Calculated properties

At the ωB97M-V/SMD//B3LYP-D4 with 12 explicit outer waters level, the aqueous equilibrium [ScF3(H2O)3] ⇌ [ScF3(OH)(H2O)2]⁻ + H⁺ (remark: this method missed its lab check; the method's mean absolute error on like measurements is 1.6 log units) shows a pKa at 25 °C of 7.1 and a standard Gibbs energy of reaction at 25 °C of 40.5 kJ/mol.
According to r²SCAN-D4/SMD//B3LYP-D4 with no outer waters and a literature proton hydration energy, [Au(C2H8NO)(OH)(H2O)2]³⁺(aq) ⇌ [Au(C2H6NO)(H2O)2]²⁺(aq) + H2O(aq) + H⁺(aq) (ligand, in any protonation state: ethanolamine) (remark: the same calculation in ωB97M-V/SMD missed its lab check; the method's mean absolute error on like measurements is 4.0 log units; a structure keeps a stray imaginary mode) has a pKa at 25 °C of -12.5.
At the ωB97M-V/C-PCM//B3LYP-D4 with no outer waters and a literature proton hydration energy level, the aqueous equilibrium [Sn(C6H6O7)(OH)2(H2O)2] ⇌ [Sn(C6H5O7)(OH)2(H2O)]⁻ + H2O + H⁺ (ligand, in any protonation state: citrate) (remark: the same calculation in ωB97M-V/SMD missed its lab check) shows a pKa at 25 °C of -5.4.
At the PBE0-D3(BJ)/SMD//B3LYP-D4 with 12 explicit outer waters level, the aqueous-phase conversion of [Ga(C10H12N2O8)]⁻ to [Ga(C10H12N2O8)(OH)]²⁻ that consumes H2O and liberates H⁺ (ligand, in any protonation state: ethylenediaminetetraacetate) (remark: the same calculation in ωB97M-V/SMD missed its lab check; the method's mean absolute error on like measurements is 2.2 log units; a structure keeps a stray imaginary mode) shows a pKa at 25 °C of 5.1.
At the DLPNO-CCSD(T)/CBS//B3LYP-D4 plus ωB97M-V/SMD solvation with no outer waters and a literature proton hydration energy level, the aqueous equilibrium [Sn(CH3N5)(OH)(H2O)2]⁺ ⇌ [Sn(CH2N5)(OH)(H2O)2] + H⁺ (ligand, in any protonation state: 5-aminotetrazolate) (remark: the same calculation in ωB97M-V/SMD missed its lab check; the method's mean absolute error on like measurements is 4.4 log units) shows a pKa at 25 °C of 4.5.
According to PBE0-D3(BJ)/SMD//B3LYP-D4 with 12 explicit outer waters, the formation of [Sb(H2SiO4)(OH)2(H2O)]⁻ from [Sb(H3SiO4)(OH)2] and H2O in aqueous solution with release of H⁺ (ligand, in any protonation state: silicate) (remark: the same calculation in ωB97M-V/SMD missed its lab check; the method's mean absolute error on like measurements is 2.2 log units) has a pKa at 25 °C of 8.8.
At the DLPNO-CCSD(T)/CBS//B3LYP-D4 plus ωB97M-V/SMD solvation with no outer waters and a literature proton hydration energy level, the aqueous equilibrium [Ag(C2O4)(H2O)2]⁻ ⇌ [Ag(C2O4)(OH)]²⁻ + H2O + H⁺ (ligand, in any protonation state: oxalate) (remark: the same calculation in ωB97M-V/SMD missed its lab check; the method's mean absolute error on like measurements is 4.4 log units) shows a pKa at 25 °C of 11.9.
According to ωB97M-V/SMD//B3LYP-D4 with no outer waters and a literature proton hydration energy, [Y(H3SiO4)(H2O)7]2+ = [Y(H3SiO4)(OH)(H2O)6]+ + H+ (aqueous) (ligand, in any protonation state: silicate) (remark: this method missed its lab check; the method's mean absolute error on like measurements is 4.1 log units) has a pKa at 25 °C of 6.8 and a standard Gibbs energy of reaction at 25 °C of 38.8 kJ/mol.
At the r²SCAN-D4/SMD//B3LYP-D4 with no outer waters and a literature proton hydration energy level, the acid dissociation [TaO(C6H4O2)(OH)2(H2O)]⁻ ⇌ [TaO(C6H4O2)(OH)3]²⁻ + H⁺ in aqueous solution (ligand, in any protonation state: catecholate) (remark: the same calculation in ωB97M-V/SMD missed its lab check; the method's mean absolute error on like measurements is 4.0 log units) shows a pKa at 25 °C of 11.7.
According to ωB97M-V/SMD//B3LYP-D4 with no outer waters and a literature proton hydration energy, the aqueous equilibrium [Ca(C2H4NO2)(H2O)5]⁺ + H2O ⇌ [Ca(C2H4NO2)(OH)(H2O)5] + H⁺ (ligand, in any protonation state: glycinate) (remark: this method missed its lab check; the method's mean absolute error on like measurements is 4.1 log units) has a pKa at 25 °C of 16.5 and a standard Gibbs energy of reaction at 25 °C of 94.0 kJ/mol.
According to ωB97M-V/SMD//B3LYP-D4 with 12 explicit outer waters plus a DLPNO-CCSD(T) correction found without them, the reaction [Pd(C3H2O4)(H2O)2](aq) ⇌ [Pd(C3H2O4)(OH)(H2O)]⁻(aq) + H⁺(aq) (ligand, in any protonation state: malonate) (remark: the same calculation in ωB97M-V/SMD missed its lab check; the method's mean absolute error on like measurements is 1.9 log units) has a pKa at 25 °C of 6.5.
According to PBE0-D3(BJ)/SMD//B3LYP-D4 with no outer waters and a literature proton hydration energy, the aqueous equilibrium [Cr(CH3N5)(OH)(H2O)4]²⁺ ⇌ [Cr(CH3N5)(OH)2(H2O)3]⁺ + H⁺ (ligand, in any protonation state: 5-aminotetrazolate) (remark: the same calculation in ωB97M-V/SMD missed its lab check; the method's mean absolute error on like measurements is 4.1 log units) has a pKa at 25 °C of 3.1.
At the r²SCAN-D4/SMD//B3LYP-D4 with no outer waters and a literature proton hydration energy level, [RhCl(H2O)5]2+ = [RhCl(OH)(H2O)4]+ + H+ (aqueous) (remark: the same calculation in ωB97M-V/SMD missed its lab check; the method's mean absolute error on like measurements is 4.0 log units) shows a pKa at 25 °C of -1.8.
According to r²SCAN-D4/SMD//B3LYP-D4 with 12 explicit outer waters, H⁺ release from [La(C5H7O2)(H2O)7]²⁺ yielding [La(C5H7O2)(OH)(H2O)5]⁺ + H2O in water (ligand, in any protonation state: acetylacetonate) (remark: the same calculation in ωB97M-V/SMD missed its lab check; the method's mean absolute error on like measurements is 2.6 log units) has a pKa at 25 °C of 8.9.
According to ωB97M-V/SMD//B3LYP-D4 with 12 explicit outer waters plus a DLPNO-CCSD(T) correction found without them, the formation of [TaO(C2H3O2)2(OH)2(H2O)]⁻ from [Ta(C2H3O2)2(OH)3] and H2O in aqueous solution with release of H⁺ (ligand, in any protonation state: acetate) (remark: the same calculation in ωB97M-V/SMD missed its lab check; the method's mean absolute error on like measurements is 1.9 log units) has a pKa at 25 °C of -0.4.
At the LC-ωPBE-D3(BJ)/SMD//B3LYP-D4 with no outer waters and a literature proton hydration energy level, the aqueous equilibrium [Y(C2HO4)(H2O)6]²⁺ + H2O ⇌ [Y(C2O4)(H2O)7]⁺ + H⁺ (ligand, in any protonation state: oxalate) (remark: the same calculation in ωB97M-V/SMD missed its lab check; the method's mean absolute error on like measurements is 4.1 log units) shows a pKa at 25 °C of 3.8.
At the r²SCAN-D4/SMD//B3LYP-D4 with no outer waters and a literature proton hydration energy level, the formation of [As(C2O4)(OH)2]⁻ from [As(C2O4)(OH)] and H2O in aqueous solution with release of H⁺ (ligand, in any protonation state: oxalate) (remark: the same calculation in ωB97M-V/SMD missed its lab check; the method's mean absolute error on like measurements is 4.0 log units) shows a pKa at 25 °C of 2.0.
At the ωB97M-V/SMD//B3LYP-D4 with 12 explicit outer waters level, [Sc(H3SiO4)(H2O)5]2+ = [Sc(H3SiO4)(OH)(H2O)4]+ + H+ (aqueous) (ligand, in any protonation state: silicate) (remark: this method missed its lab check; the method's mean absolute error on like measurements is 1.6 log units) shows a pKa at 25 °C of 2.2 and a standard Gibbs energy of reaction at 25 °C of 12.6 kJ/mol.
At the r²SCAN-D4/SMD//B3LYP-D4 with 12 explicit outer waters level, the aqueous equilibrium [Cr(C6H6O7)(H2O)4]⁺ ⇌ [Cr(C6H5O7)(H2O)3] + H2O + H⁺ (ligand, in any protonation state: citrate) (remark: the same calculation in ωB97M-V/SMD missed its lab check; the method's mean absolute error on like measurements is 2.6 log units) shows a pKa at 25 °C of -1.4.
At the ωB97M-V/C-PCM//B3LYP-D4 with no outer waters and a literature proton hydration energy level, the reaction [Pb(C3H2O4)(H2O)3](aq) ⇌ [Pb(C3H2O4)(OH)(H2O)2]⁻(aq) + H⁺(aq) (ligand, in any protonation state: malonate) (remark: the same calculation in ωB97M-V/SMD missed its lab check) shows a pKa at 25 °C of 7.2.
At the ωB97M-V/SMD//B3LYP-D4 with 12 explicit outer waters level, the reaction [La(HO2)2(H2O)5]⁺ ⇌ [La(HO2)2(OH)(H2O)3] + H2O + H⁺ in aqueous solution (ligand, in any protonation state: peroxide) (remark: this method missed its lab check; the method's mean absolute error on like measurements is 1.6 log units) shows a pKa at 25 °C of 12.6 and a standard Gibbs energy of reaction at 25 °C of 71.7 kJ/mol.
At the ωB97M-V/SMD//B3LYP-D4 with 12 explicit outer waters level, the reaction [Ta(H3SiO4)2(OH)3(H2O)](aq) ⇌ [Ta(H3SiO4)2(OH)4]⁻(aq) + H⁺(aq) (ligand, in any protonation state: silicate) (remark: this method missed its lab check; the method's mean absolute error on like measurements is 1.6 log units) shows a pKa at 25 °C of 1.8 and a standard Gibbs energy of reaction at 25 °C of 10.0 kJ/mol.
According to DLPNO-CCSD(T)/CBS//B3LYP-D4 plus ωB97M-V/SMD solvation with no outer waters and a literature proton hydration energy, the reaction [WO2(C2H3O2)(OH)(H2O)2](aq) ⇌ [WO2(C2H3O2)(OH)2(H2O)]⁻(aq) + H⁺(aq) (ligand, in any protonation state: acetate) (remark: the same calculation in ωB97M-V/SMD missed its lab check; the method's mean absolute error on like measurements is 4.4 log units) has a pKa at 25 °C of 2.3.
At the ωB97M-V/C-PCM//B3LYP-D4 with no outer waters and a literature proton hydration energy level, the proton dissociation step [Co(C6H5N3)(H2O)5]^3+ <=> [Co(C6H5N3)(OH)(H2O)4]^2+ + H^+ in water (ligand, in any protonation state: benzotriazole) (remark: the same calculation in ωB97M-V/SMD missed its lab check) shows a pKa at 25 °C of -10.9.